Calculations on the reaction C6H4N3* + H2O → benzotriazole + OH* at a full inhibitor layer of benzotriazole (bound by benzotriazole + OH* → C6H4N3* + H2O; 2.1 per nm²) on amorphous SiO2 with 4.1 OH per nm² (1.45 nm² cell) with optB88-vdW//r2SCAN+rVV10 (remark: r2SCAN+rVV10 missed its lab check on layers' densities and losses; one patch of a glass that a learned potential made; the slab has a lower form) yield an energy change of reaction from isolated reactants to adsorbed products of -0.94 eV, a reaction energy from the separated reactants to the separated products of -0.03 eV and a product desorption energy of 0.91 eV.